First-principles data

At the PBEsol on HSE06 geometries level, interstitial C (charge -2; 6.5 Å into the 4H-SiC from the interface; nearest its centre are C at 0.0 Å, C at 1.5 Å and Si at 1.7 Å) in a stack of SiO2 on (11-20) 4H-SiC (remark: atoms' shifts narrowly missed their lab check; one small model of the interface) shows an initial-state C 1s binding-energy shift caused by the defect (one atom 2.7 Å from the defect's centre, the lower in value of 2 sorts there) of -1.11 eV, an initial-state C 1s binding-energy shift caused by the defect (one atom 2.7 Å from the defect's centre, the higher in value of 2 sorts there) of -1.04 eV, an initial-state Si 2p binding-energy shift caused by the defect (one atom 2.9 Å from the defect's centre) of -1.07 eV, an initial-state C 1s binding-energy shift caused by the defect (one atom 2.9 Å from the defect's centre) of -0.86 eV, an initial-state C 1s binding-energy shift caused by the defect (one atom 3.0 Å from the defect's centre) of -0.81 eV and an initial-state C 1s binding-energy shift caused by the defect (one atom 3.1 Å from the defect's centre) of -0.61 eV.